* Fe13Ni [Amm2], -0.75% biaxial strain in the (100) plane: PET-OMat-S (machine-learned potential) cell volume per atom 10 A^3/atom
* orthorhombic Fe3Co3Pt2 [Pmm2, no. 25]: MACE-MPA-0 (machine-learned potential) cell volume per atom 13 A^3/atom
* LiNbO3-type ZnTiO3 [R3c, no. 161], +2.4% uniaxial strain parallel to [0001]: DFT-HSE06 cell volume per atom 10 A^3/atom
* tetragonal KAgCrO4 [I-4, no. 82]: vdW-DF2 cell volume per atom 21 A^3/atom